Q: What does DFT-PBEsol give for CuBi2S4 (space group C2/m)?
A: The volume is 22 Å³/atom.

Task: estimate the SevenNet-l3i5 (machine-learned potential) result for NiSi2 (space group Fm-3m) (+1.5% biaxial strain in the (001) plane, other dimensions held).
Answer: energy relative to the unstrained cell 5.498 meV/atom and mean in-plane stress, positive in tension 4.168 GPa